Simulation summary

Boltzmann equation in PET-MAD, on a structure that the potential relaxed and DFT didn't gives CdNiPd2O6 (Cmmm) (temperature: 300) a coherence (tunnelling) conductivity normalised to total κ_L at room temperature (BTE, MLIP force constants) of 0.89 %, a four-phonon scattering fraction for heat-carrying phonons at room temperature (BTE, MLIP) of 5.7 %, a mean free path above which phonons carry half of the heat at room temperature (Boltzmann transport, machine-learned potential) of 123.5 nm, a MLIP lattice thermal conductivity in the a direction at room temperature from the phonon BTE of 24.37 W m-1 K-1, a BTE-calculated LTC along the b axis at room temperature using a machine-learning force field (MLFF) of 21.90 W m-1 K-1 and a c-axis lattice thermal conductivity at room temperature from the Boltzmann transport equation with a machine-learned potential of 30.33 W m-1 K-1.

Boltzmann equation in PET-MAD, on a structure that the potential relaxed and DFT didn't gives Ag₂CdSnTe₄ (silver cadmium tin telluride) (I4̄, no. 82) (temperature: 300) a coherence (tunnelling) conductivity normalised to total κ_L at room temperature (BTE, MLIP force constants) of 7.41 %, a four-phonon scattering fraction for heat-carrying phonons at room temperature (BTE, MLIP) of 29.3 %, a mean free path above which phonons carry half of the heat at room temperature (Boltzmann transport, machine-learned potential) of 59.5 nm, a MLIP lattice thermal conductivity in the a direction at room temperature from the phonon BTE of 1.20 W m-1 K-1, a BTE-calculated LTC along the b axis at room temperature using a machine-learning force field (MLFF) of 1.20 W m-1 K-1 and a c-axis lattice thermal conductivity at room temperature from the Boltzmann transport equation with a machine-learned potential of 1.21 W m-1 K-1.

Boltzmann equation in PET-MAD, on a structure that the potential relaxed and DFT didn't predicts that lanthanum selenite (La₂(SeO₃)₃) (Pnma, no. 62) (temperature: 300) has a coherence (tunnelling) conductivity normalised to total κ_L at room temperature (BTE, MLIP force constants) of 33.21 %, a four-phonon scattering fraction for heat-carrying phonons at room temperature (BTE, MLIP) of 13.8 %, a mean free path above which phonons carry half of the heat at room temperature (Boltzmann transport, machine-learned potential) of 7.2 nm, a MLIP lattice thermal conductivity in the a direction at room temperature from the phonon BTE of 0.78 W m-1 K-1, a BTE-calculated LTC along the b axis at room temperature using a machine-learning force field (MLFF) of 0.83 W m-1 K-1 and a c-axis lattice thermal conductivity at room temperature from the Boltzmann transport equation with a machine-learned potential of 1.42 W m-1 K-1.

Boltzmann equation in PET-OMat, on a structure that the potential relaxed and DFT didn't predicts that nickel germanate (Ni₂GeO₄) (Fd3̄m, no. 227) (temperature: 300) has a coherence (tunnelling) conductivity normalised to total κ_L at room temperature (BTE, MLIP force constants) of 1.77 %, a four-phonon scattering fraction for heat-carrying phonons at room temperature (BTE, MLIP) of 3.0 %, a mean free path above which phonons carry half of the heat at room temperature (Boltzmann transport, machine-learned potential) of 114.8 nm, a MLIP lattice thermal conductivity in the a direction at room temperature from the phonon BTE of 29.67 W m-1 K-1, a BTE-calculated LTC along the b axis at room temperature using a machine-learning force field (MLFF) of 29.67 W m-1 K-1 and a c-axis lattice thermal conductivity at room temperature from the Boltzmann transport equation with a machine-learned potential of 29.67 W m-1 K-1.

Boltzmann equation in PET-MAD, on a structure that the potential relaxed and DFT didn't gives BeAlAsTe (R3m, no. 160) (temperature: 300, grain: 20) a coherence (tunnelling) conductivity normalised to total κ_L at room temperature (BTE, MLIP force constants) of 0.21 %, a four-phonon scattering fraction for heat-carrying phonons at room temperature (BTE, MLIP) of 10.9 %, a mean free path above which phonons carry half of the heat at room temperature (Boltzmann transport, machine-learned potential) of 183.3 nm, a MLIP lattice thermal conductivity in the a direction at room temperature from the phonon BTE of 58.09 W m-1 K-1, a BTE-calculated LTC along the b axis at room temperature using a machine-learning force field (MLFF) of 58.09 W m-1 K-1 and a c-axis lattice thermal conductivity at room temperature from the Boltzmann transport equation with a machine-learned potential of 46.90 W m-1 K-1.

Boltzmann equation in PET-MAD, on a structure that the potential relaxed and DFT didn't gives RbHgAlTe3 (C2/c) (temperature: 300) a coherence (tunnelling) conductivity normalised to total κ_L at room temperature (BTE, MLIP force constants) of 27.00 %, a four-phonon scattering fraction for heat-carrying phonons at room temperature (BTE, MLIP) of 18.0 %, a mean free path above which phonons carry half of the heat at room temperature (Boltzmann transport, machine-learned potential) of 11.0 nm, a MLIP lattice thermal conductivity in the a direction at room temperature from the phonon BTE of 0.39 W m-1 K-1, a BTE-calculated LTC along the b axis at room temperature using a machine-learning force field (MLFF) of 0.26 W m-1 K-1 and a c-axis lattice thermal conductivity at room temperature from the Boltzmann transport equation with a machine-learned potential of 0.41 W m-1 K-1.

Boltzmann equation in PET-MAD, on a structure that the potential relaxed and DFT didn't predicts that Cu₇AgP₁₆ (copper silver phosphide) (P1, no. 1) (temperature: 300) has a coherence (tunnelling) conductivity normalised to total κ_L at room temperature (BTE, MLIP force constants) of 51.00 %, a four-phonon scattering fraction for heat-carrying phonons at room temperature (BTE, MLIP) of 14.0 %, a mean free path above which phonons carry half of the heat at room temperature (Boltzmann transport, machine-learned potential) of 1.4 nm, a MLIP lattice thermal conductivity in the a direction at room temperature from the phonon BTE of 0.54 W m-1 K-1, a BTE-calculated LTC along the b axis at room temperature using a machine-learning force field (MLFF) of 0.55 W m-1 K-1 and a c-axis lattice thermal conductivity at room temperature from the Boltzmann transport equation with a machine-learned potential of 0.74 W m-1 K-1.

Boltzmann equation in PET-OMat, on a structure that the potential relaxed and DFT didn't gives Bi2MnO4 (P21/c) (temperature: 300) a coherence (tunnelling) conductivity normalised to total κ_L at room temperature (BTE, MLIP force constants) of 28.00 %, a four-phonon scattering fraction for heat-carrying phonons at room temperature (BTE, MLIP) of 10.0 %, a mean free path above which phonons carry half of the heat at room temperature (Boltzmann transport, machine-learned potential) of 9.3 nm, a MLIP lattice thermal conductivity in the a direction at room temperature from the phonon BTE of 1.43 W m-1 K-1, a BTE-calculated LTC along the b axis at room temperature using a machine-learning force field (MLFF) of 0.85 W m-1 K-1 and a c-axis lattice thermal conductivity at room temperature from the Boltzmann transport equation with a machine-learned potential of 1.14 W m-1 K-1.